DFT results

With MACE-MPA-0 (machine-learned potential), we obtain for Sr2Au2AsSb (P-6m2) a bulk modulus B$_0$ of 49 GPa.
With GGA-PBEsol, we obtain for lanthanum gallium aluminum silicide (La$_2$GaAl$_4$Si) (Amm2) a bulk modulus B$_0$ of 73 GPa.
Calculations on NiAu5Ga2Bi2 (P3m1) with PET-OMat-S (machine-learned potential) (remark: doubtful: it relaxed to a cell whose proportions differ from the given one's by over 8%) yield a bulk modulus B$_0$ of 59 GPa.
Calculations on yttrium germanide (YGe$_2$) (I4$_1$/amd) with r²SCAN yield a bulk modulus B$_0$ of 77 GPa.